Calculations on the initial uptake of (ethylcyclopentadienyl)(pyrrolyl)ruthenium with no inhibitor on clean tungsten (110) versus OH-terminated amorphous SiO<sub>2</sub> (4.1 OH/nm²) (p<sub>precursor</sub> = 10 Pa) with transition-state theory on r2SCAN+rVV10 (no better than guessing on published processes) (remark: this method missed its lab check on sticking probabilities; first steps on ideal surfaces, not a film's selectivity; one patch of a glass that a learned potential made; the slab has a lower form; this approach missed its lab check on selectivity; uptake on SiO2 is rough; uptake on W(110) may be too high) yield a log10 of the uptake selectivity for W(110) over SiO<sub>2</sub> (ratio of rates) at 250 °C of 5.8 and a log10 of the uptake selectivity for W(110) over SiO<sub>2</sub> (ratio of rates) at 350 °C of 4.9.